formula, space group, case, theory, remark, result
W4SeS3Te4, Pm, -, r2SCAN+rVV10, -, density 8.890 g/cm³; mean distance to the nearest neighbour 2.530 Å; lattice constant a 5.829 Å; lattice constant b 3.365 Å; lattice constant c 13.67 Å; β of the conventional cell 98.16 °
In3Ga2P2Sb3, R3m, -, PBEsol, without LO-TO splitting, top optical phonon 311 cm-1
Hf3W2, R-3m, on the lattice of Ta3W2, PBEsol, -, calculated band gap 0.0 eV
TiAl5, R-3c, -, PET-OMAD-S (machine-learned potential), -, volume 16 Å³/atom